Simulation summary

K2SnS3 (No. 2) by r2SCAN+rVV10 shifted to the HSE06 gap => index of refraction at 589 nm along a principal axis tilted 15° from a 2.01, refractive index (589 nm, 31° from c) 2.12, refractive index n for 589 nm light polarised nearly perpendicular to (010) 2.15
Ca3(SO4)3·2H2O (No. 5) by r2SCAN shifted to the HSE06 gap => index of refraction at 589 nm along a principal axis tilted 9° from a 1.61, index of refraction along b at a wavelength of 589 nm 1.61, refractive index at 589 nm approximately along c* 1.64